| compound | symmetry | case | functional | remark | result |
|---|---|---|---|---|---|
| SrSc2O4 | Pnma | (001) surface, ending in O over SrO | DFT-r2SCAN | - | filled surface states above valence top 0.28 eV; empty surface states below conduction bottom 0.14 eV; tensile surface stress averaged over directions -0.2 N/m |
| nickel hexathiohypodiphosphate | C2/m | (011) face, top layer S, then S, NiP and S | r2SCAN+rVV10 | - | filled surface states above valence top 0.16 eV; empty surface states below conduction bottom 0.50 eV; tensile surface stress averaged over directions -0.1 N/m |
| NbVO5 | Pnma | (101) face, top layer O, then 2 O and V | DFT-r2SCAN | - | filled surface states above valence top 1.85 eV; tensile surface stress averaged over directions 0.6 N/m |
| ordered Sr0.5Ca0.5SnO3 | Pmn21 | (110) face, top layer Sr (out of SrO), then O, O (out of SrO) and O | DFT-r2SCAN | - | filled surface states above valence top 0.63 eV; empty surface states below conduction bottom 0.14 eV; tensile surface stress averaged over directions 0.7 N/m |
| MgAlCrO4 | Imma | (001) face, top layer a half layer of Al2O4, then Mg | r2SCAN+U | - | filled surface states above valence top 0.30 eV; empty surface states below conduction bottom 0.98 eV; tensile surface stress averaged over directions 0.6 N/m |
| Ti2Pt2GaBi | I-42d | (101) face, top layer a half layer of Pt, then TiBi | DFT-r2SCAN | - | filled surface states above valence top 0.22 eV; empty surface states below conduction bottom 0.51 eV; tensile surface stress averaged over directions 2.2 N/m |
| KClO3 | Pnma | (010) surface, ending in O over KClO | DFT-r2SCAN | - | filled surface states above valence top 0.32 eV; tensile surface stress averaged over directions -0.1 N/m |
| ScGaO3 | C2/c | (001) face, top layer 3 O, then Ga | DFT-r2SCAN | - | filled surface states above valence top 0.31 eV; empty surface states below conduction bottom 0.17 eV; tensile surface stress averaged over directions 0.0 N/m |
| PbFe2(AsO4)2(OH)2 | C2/m | (20-1) surface, ending in half a plane of PbFe2 over 2 O | r2SCAN+U | - | filled surface states above valence top 0.16 eV; tensile surface stress averaged over directions 0.3 N/m |
| Ga(IO3)3 | P63 | (11-20) surface, ending in half a plane of Ga over O | DFT-r2SCAN | - | filled surface states above valence top 0.49 eV; empty surface states below conduction bottom 0.18 eV; tensile surface stress averaged over directions -0.2 N/m |
| Al4TiO8 | C2/m | (71-1) surface, ending in AlO2 (out of Al4TiO8) over Al3TiO6 (out of Al4TiO8) and Al4TiO8 | DFT-r2SCAN | - | filled surface states above valence top 1.10 eV; tensile surface stress averaged over directions -0.2 N/m |
| TlIn3S5 | C2/m | (010) face, top layer TlIn3S5, then TlIn3S5 | DFT-r2SCAN | - | filled surface states above valence top 0.37 eV; tensile surface stress averaged over directions -0.2 N/m |
| Zr3(AsO4)4(O2)2 | P-1 | (010) face, top layer O, then O and O | DFT-r2SCAN | - | filled surface states above valence top 0.77 eV; tensile surface stress averaged over directions 0.5 N/m |
| phenakite-type dilithium tetrafluoroberyllate | - | (11-20) face, top layer a half layer of F, then 2 F and Li2Be | DFT-r2SCAN | - | filled surface states above valence top 0.61 eV; tensile surface stress averaged over directions 0.3 N/m |
| GaAlO3 | Pna21 | (100) face, top layer 3 O, then 2 O | DFT-r2SCAN | - | filled surface states above valence top 0.91 eV; empty surface states below conduction bottom 0.97 eV; tensile surface stress averaged over directions 2.2 N/m |
| iron(III) selenite | P63/m | (10-11) face, top layer O, then Se | r2SCAN+U | - | filled surface states above valence top 0.10 eV; tensile surface stress averaged over directions 0.5 N/m |
| Y6ZrO12 | R-3 | (21-31) face, top layer 3 O, then O | DFT-r2SCAN | - | filled surface states above valence top 0.19 eV; tensile surface stress averaged over directions 0.9 N/m |
| BaSeF | C2/m | (111) surface, ending in Se over F | r2SCAN+rVV10 | - | filled surface states above valence top 0.20 eV; tensile surface stress averaged over directions 1.0 N/m |
| Ca2CrNbO6 | P21/c | (010) surface, ending in 2 O over Ca | r2SCAN+U | - | filled surface states above valence top 0.72 eV; tensile surface stress averaged over directions 0.5 N/m |
| Ba2ZnS3 | Pnma | (100) face, top layer Ba, then S (out of ZnS), a half layer of Ba, S, Zn (out of ZnS) and S | r2SCAN+rVV10 | - | filled surface states above valence top 0.36 eV; empty surface states below conduction bottom 0.56 eV; tensile surface stress averaged over directions 0.0 N/m |
| Cs2KMoF6 | Fm-3m | (100) face, top layer a half layer of Cs, then F | r2SCAN+U | - | filled surface states above valence top 0.14 eV; tensile surface stress averaged over directions 0.3 N/m |
| CsN3O4 | Pca21 | (110) surface, ending in Cs over O and Cs | DFT-r2SCAN | - | filled surface states above valence top 0.40 eV; empty surface states below conduction bottom 0.24 eV; tensile surface stress averaged over directions 0.0 N/m |
| 6H-Ba3YRu2O9 | - | (10-10) face, top layer a half layer of Ba2Y2, then O | DFT-r2SCAN | - | filled surface states above valence top 0.23 eV; tensile surface stress averaged over directions 0.6 N/m |
| KErW2O8 | C2/c | (110) surface, ending in O over 2 O | DFT-r2SCAN | 4f levels left out | filled surface states above valence top 0.43 eV; tensile surface stress averaged over directions 1.2 N/m |